DFT results

[r²SCAN] hexagonal SrAu2Ga (No. 194), Ag_Au defect, on 1 of 16 sublattice sites: a-axis length = 4.527 Å, unit-cell parameter c = 10.64 Å, mean distance between the dopant and its 10 nearest neighbours = 3.013 Å, change in average atomic volume = 0.147 %
[PBEsol+U] Ti12O23Cl (Fmm2): theoretical widest gap in the density of states around EF = 1.772 eV, theoretical ε(lowest unoccupied) − ε(highest occupied) = 0.000 eV
[PET-MAD-S 1.6 (machine-learned potential)] tetragonal TiCoAl (No. 107), Nb_Ti defect, on 1 of 9 sublattice sites: substitutional energy = 0.32 eV
[HSE06] monoclinic ordered Cd0.2Zn0.8Se0.2Te0.8 (No. 8): theoretical widest gap in the density of states around EF = 1.302 eV, theoretical ε(lowest unoccupied) − ε(highest occupied) = 1.302 eV
[HSE06+D3(BJ)] triclinic NbSe2IBr (No. 2), S_I defect, on 1 of 6 sublattice sites: substitutional energy = 1.14 eV
[GAM] tetragonal Ca3ZnIn4N4 (No. 107): formation energy = 0.08 eV atom⁻¹
[SOGGA11] tetragonal Mg4Ag3Ga (No. 123), Zn_Ag defect (site 2 of 2), on 1 of 12 sublattice sites (remark: doubtful): density of electronic states g(E) within roughly 0.4 eV on either side of the Fermi level = 0.349 states/eV per atom
[r²SCAN] trigonal AgAl (No. 156), Zn_Al defect (site 1 of 3), doped with 16.7% zinc: density of electronic states g(E) within roughly 0.4 eV on either side of the Fermi level = 0.294 states/eV per atom
[PBEsol] WSTe, neutral V_Te defect in a sheet, supercell of 48 atoms (remark: doubtful): electron affinity = 4.83 eV
[rVV10] PbAt2 (R-3m), sheet, 1 layer: ionization potential = 5.99 eV
[HLE16] orthorhombic ordered In0.5Ga0.5S0.5Se0.5(100) (No. 31), 9.7 Å thick: ionization potential = 6.81 eV
[PBEsol] tetragonal ordered AlP0.8Sb0.2(100) (No. 82), 17.7 Å thick: ionization potential = 5.10 eV